DFT results

According to ωB97X-D3(BJ), the Al(CH3)Cl2···Ti(CH3)Cl3 product complex formed by gas-phase ligand exchange between Al(CH3)2Cl and TiCl4 (singlet) has a Ti-C bond distance (bond that forms during the reaction) of 2.01 Å and a Mayer bond index of the Ti-C bond that the reaction creates of 1.24.
According to ωB97X-D3(BJ), the transition state for formation of Ti(SiCl3)Cl3 and CH4 from Ti(CH3)Cl3 and SiHCl3 by homogeneous vapor-phase silylation (singlet path) has a length of the breaking Ti–C bond of 2.20 Å, an order of the breaking titanium-carbon bond from Mayer analysis of 0.82, a length of the breaking H–Si bond of 1.72 Å, an order of the breaking hydrogen-silicon bond from Mayer analysis of 0.38, a r_Ti–Si (forming bond) of 2.75 Å and a MBO of the forming Ti–Si bond of 0.49.